Computed values

Calculations on a Ge_Co center in Heusler SnCo2Mn (on 1 of 16 sublattice sites) with r2SCAN+rVV10 yield an electronic density of states near the Fermi level (within about 0.4 eV) of 0.358 states/eV per atom, a spin polarization near the Fermi level of 17.52 %, a M_tot per cell of 45.06 Bohr magnetons and a highest spin magnetic moment among all atomic sites of 3.580 Bohr magnetons.